[hybrid DFT (HSE06)] rhombohedral Hf₃N₈Sc₅ [R3̄m, #166]: density of states within about 0.4 eV of the Fermi level = 0.161 states/eV per atom
[DFT (PBEsol)] cubic Nb₆STe [Pm3̄, #200]: density of states within about 0.4 eV of the Fermi level = 0.552 states/eV per atom, shear modulus (Hill average) = 84.81 GPa, Young's modulus (Hill average) = 219.8 GPa, highest zone-centre vibration of the computed cell = 287.5 cm⁻¹, Poisson's ratio (Hill average) = 0.296, longitudinal speed of sound in a polycrystal = 5.735 km/s
[hybrid DFT (HSE06)] hexagonal AgIn [P6/mmm, #191], Ag_In⁰ defect (site 1 of 2), 36-site supercell: density of states within about 0.4 eV of the Fermi level = 0.312 states/eV per atom
[hybrid DFT (HSE06)] monoclinic CoPd₃Si₄ [Pm, #6], As_Si defect (site 4 of 4), substitution level 1/16: density of states within about 0.4 eV of the Fermi level = 0.213 states/eV per atom
[MS0] cubic AgBiCu₄ [F4̄3m, #216] (remark: doubtful): density of states within about 0.4 eV of the Fermi level = 0.235 states/eV per atom
[r²SCAN+SOC] triclinic Al₄In₂N₃P₃ [P1, #1], Zn_In defect (site 1 of 2), substitution level 1/4: density of states within about 0.4 eV of the Fermi level = 0.109 states/eV per atom
[r²SCAN+SOC] tetragonal FeNiSi₂Zr [I4̄m2, #119], Ni_Zr⁰ defect, 25-site supercell: density of states within about 0.4 eV of the Fermi level = 0.572 states/eV per atom
[MVS] trigonal CdCuMgO₆Zn₃ [P3, #143]: density of states within about 0.4 eV of the Fermi level = 0.348 states/eV per atom, spin polarisation near the Fermi level = -92.38 %, largest spin moment on one atom = 0.612 μB
[DFT-LDA] monoclinic AsPSb₂Sc₄ [P2/m, #10], Asᵢ⁰ defect, 32-site supercell: density of states within about 0.4 eV of the Fermi level = 0.332 states/eV per atom
[DFT (PBEsol)] MoRu6Al5 [Immm], Ag substituting for Ru (next to 7 Al and 1 Mo), 1 in 12 (remark: doubtful: it relaxed to a cell whose proportions differ from the given one's by over 8%): density of states within about 0.4 eV of the Fermi level = 0.384 states/eV per atom
[r²SCAN-L] tetragonal Ca₂MgPd₃Sb₄ [P4̄m2, #115], Sbᵢ⁰ defect, 30-site supercell: density of states within about 0.4 eV of the Fermi level = 0.358 states/eV per atom
[r²SCAN+D3(BJ)-ATM] monoclinic Bi₃SbY₄ [P2/c, #13], Va_Bi⁰ defect (site 1 of 3), 32-site supercell (remark: doubtful: the average over energy may be far from the value at the Fermi level itself, and can even change the other way): density of states within about 0.4 eV of the Fermi level = 0.212 states/eV per atom